First-principles data

At the rev-vdW-DF2 level, Li₅PS₄Cl₂ in Amm2, orthorhombic (+1.5% uniaxial strain along [010], other dimensions held) shows an average electron effective mass of 1.29 m_0.

At the PBEsol level, hexagonal GaInO₃ (+2% biaxial strain in the (0001) plane) shows an average electron effective mass of 0.18 m_0.

At the r²SCAN level, Al₃Y₂Sc₃N₈ in Cm, monoclinic (-1.6% biaxial strain in the (010) plane) shows an average electron effective mass of 0.44 m_0.

At the PBE level, YLiTe₂ in R3m, rhombohedral shows an average electron effective mass of 2.28 m_0.

According to PBEsol, K₂TeOF₄ in Cmcm, orthorhombic (at 4.5 GPa) has an average electron effective mass of 2.08 m_0.

According to LDA, LiZnSb in P63mc (+1.2% uniaxial strain along [010]) (remark: doubtful) has an average electron effective mass of 0.13 m_0.

At the PBE+D3(BJ) level, MoWS₃Se in P3m1, trigonal (+1% biaxial strain in the (0001) plane) shows an average electron effective mass of 0.57 m_0.

At the PBE+D3(BJ) level, TiHf₂S₆ in P3̄m1, trigonal (remark: doubtful: the gap is so narrow that the bands may be inverted) shows an average electron effective mass of 0.82 m_0.

At the PBEsol level, α-Si₃N₄ (-1.5% biaxial strain in the (0001) plane) shows an average electron effective mass of 0.69 m_0. Measurements on Si3N4 (amorphous) find an electron mass of 0.5 m_e (film, approximate value).

At the PBE level, Hf₂SrBaO₆ in P4/mmm, tetragonal shows an average electron effective mass of 0.49 m_0.

According to PBE+D3(BJ), Sn2S3Se in P3m1 (+1% biaxial strain in the (0001) plane, other dimensions held) has an average electron effective mass of 0.36 m_0.

According to PBEsol, CdPb₃SSe₃ in R3m, rhombohedral (+2% biaxial strain in the (0001) plane) has an average electron effective mass of 0.12 m_0.

According to PBE, Ga₂YN₃ in P3̄m1, trigonal (on the lattice of YSc2N3) (remark: doubtful) has an average electron effective mass of 0.10 m_0.

According to rev-vdW-DF2, Nb₂BiTaLi₄O₁₂ in R3, rhombohedral (+1.5% uniaxial strain along [0001]) has an average electron effective mass of 2.32 m_0.

According to SCAN, AlIn₇P₈ in P4̄2m, tetragonal has an average electron effective mass of 0.09 m_0.

At the LDA level, Cd₄Mg₂S₃Se₃ in P3m1, trigonal shows an average electron effective mass of 0.12 m_0.